Simulation summary

WRh in Pmma | r2SCAN meta-GGA | net magnetic moment: 0.00 μB per atom
orthorhombic V3SiN in Cmcm, #63 | r²SCAN+rVV10 | net magnetic moment: 0.00 μB per atom
monoclinic GaNa3S3 in P21/c, #14 | r2SCAN meta-GGA | net magnetic moment: 0.00 μB per atom
orthorhombic La2Ba2O5 in Pnma, #62 | r2SCAN meta-GGA | net magnetic moment: 0.00 μB per atom
rhombohedral TiHfCN in R3m, #160 | r2SCAN meta-GGA | net magnetic moment: 0.00 μB per atom
Ba15YZr4Ti12O48 in Cm | r2SCAN meta-GGA (remark: the magnetic order is undecided) | net magnetic moment: 0.01 μB per atom
orthorhombic Ga4Hf5 in Pnma, #62 | r2SCAN meta-GGA (remark: the magnetic order is undecided) | net magnetic moment: 0.08 μB per atom
Sc2GeP in Cmcm | HSE06 hybrid DFT | net magnetic moment: 0.00 μB per atom
rhombohedral Ti11B24As in R-3m, #166 | r2SCAN meta-GGA | net magnetic moment: 0.00 μB per atom
orthorhombic MoWTa in Fmm2, #42 | r²SCAN+rVV10 | net magnetic moment: 0.00 μB per atom
orthorhombic TiLa2O5 in Pnma, #62 | HSEsol | net magnetic moment: 0.00 μB per atom
Cu24P8OSe16S15 in P1 | r²SCANh | net magnetic moment: 0.00 μB per atom
cubic PtBa2Te in Fm-3m, #225 | r2SCAN meta-GGA | net magnetic moment: 0.00 μB per atom
hexagonal Al3IrSc3Si2 in P-62m, #189 | r2SCAN meta-GGA | net magnetic moment: 0.00 μB per atom
tetragonal AlZnPr2 in P4/mmm, #123 | r2SCAN meta-GGA (remark: 4f moments left out) | net magnetic moment: 0.00 μB per atom
rhombohedral Ni5Mg4Sb4 in R3m, #160 | GGA-PBEsol | net magnetic moment: 0.00 μB per atom
orthorhombic In2Ti5O2 in Imma, #74 | r2SCAN meta-GGA (remark: the magnetic order is undecided) | net magnetic moment: 0.00 μB per atom
Pd3CuGa in Cmmm | r2SCAN meta-GGA | net magnetic moment: 0.00 μB per atom
tetragonal Ba6Sb3O2 in I4/mmm, #139 | r2SCAN meta-GGA | net magnetic moment: 0.00 μB per atom
orthorhombic As4S3 in Pnma, #62 | HSE06+D3 | net magnetic moment: 0.00 μB per atom
tetragonal IrFe5Si2 in P-4m2, #115 | OFR2 | net magnetic moment: 1.22 μB per atom
Y5Te4Se in I4/m | r²SCAN+rVV10 | net magnetic moment: 0.00 μB per atom
rhombohedral Cr3V3Si2 in R32, #155 | r2SCAN meta-GGA | net magnetic moment: 0.00 μB per atom
tetragonal Mn7GeN2 in P4/mmm, #123 | r²SCAN+rVV10 | net magnetic moment: 0.26 μB per atom
trigonal Hf6CuN4 in P-3m1, #164 | r2SCAN meta-GGA | net magnetic moment: 0.00 μB per atom
tetragonal Cr4CaC4 in I4/m, #87 | revTPSS | net magnetic moment: 0.24 μB per atom
orthorhombic WO3 in Pnma, #62 | HSE06 hybrid DFT | net magnetic moment: 0.00 μB per atom
orthorhombic ordered Cd0.75Zn0.25S in Pmn21, #31 | r2SCAN meta-GGA | net magnetic moment: 0.00 μB per atom
TcFe3Ga2 in Cmmm | r2SCAN meta-GGA | net magnetic moment: 0.00 μB per atom
monoclinic WZnO4 in P2/c, #13 | r²SCAN+U+rVV10 | net magnetic moment: 0.00 μB per atom
trigonal ZrLi2Br6 in P-31m, #162 | r²SCAN+rVV10 | net magnetic moment: 0.00 μB per atom
Mg4ScAl3Cr4S16 in P2/m | HSE06 hybrid DFT | net magnetic moment: 0.00 μB per atom